PBEsol gives W60Si15N25 (amorphous) (quenched from the melt) (remark: a learned potential made the glass) a mass density ρ of 14.9 g cm⁻³.

r2SCAN predicts that amorphous W64B20N16 (remark: not checked against measurements; a learned potential made the glass) has a density of 16.06 g/cm³ and a rough bulk modulus of 290 GPa.

PBEsol gives antisite disorder in Ni3Al (Pm-3m) (long-range order parameter 0.49, where 1 is ordered and 0 random, begun with parallel moments) a calculated density of 7.68 g cm⁻³ and a ΔV/V_0 vs. the defect-free crystal with equal site count (uncertainty ≥ 0.5 percentage points) of 1.1 %.

r²SCAN+rVV10 predicts that Mg-doped polar orthorhombic (Pca2_1) Hf0.5Zr0.5O2 with Mg on 3.12% of cation sites, compensating vacancies on 1.56% and uncompensated vacancies on 1.56% of the O sites (no applied stress, one SQS realization with cell contents Zr16Hf15MgO62) has a theoretical density of 8.009 g cm⁻³ and an effective IR-active phonon frequency of 301 cm⁻¹.